Simulation summary

antipolar orthorhombic (Pbca) HfO2 doped with 12.5 cat.% Ce, in-plane lattice fixed to the polar phase's (111) plane at 0% biaxial strain, most stable orientation of this phase, one Hf28Ce4O64 special quasirandom structure
functional: r2SCAN+rVV10
mean Bader charge of Ce: 2.41 e
mean Bader charge of Hf: 2.73 e
mean Bader charge of O: -1.35 e